Calculated properties

Formula	Space group	Case	Functional	Calculated VBM–CBM gap [eV]	experiment
cubic MgNi₂Al	Fm3̄m, no. 225	-	HISS	0.00	-
orthorhombic ScInSi₂O₇	Imma, no. 74	-	DD-RSH-CAM	5.94	-
B2 OsAl (110) surface	-	film 10.6 angstroms in thickness	EV93	0.00	bulk OsAl (Pm-3m): band gap 0 eV (a metal, no gap)
orthorhombic ordered AlP₀.₅As₀.₅ (100) surface	Pca2₁, no. 29	film 6.8 angstroms in thickness	sX-LDA	2.08	-
triclinic Zr₂NbVN₄	P1, no. 1	-	SOGGA	0.00	-
tetragonal MgZnSi₂N₄	I4̄, no. 82	-	evGW0@PBEsol	4.72	-
monoclinic WSnS₂Te₂	Cm, no. 8	2D sheet, 1-layer slab	HSE12s	0.00	-
Co2NiCu3	P3m1	(11-20) surface, 4.9 Å film	HSE	0.00	-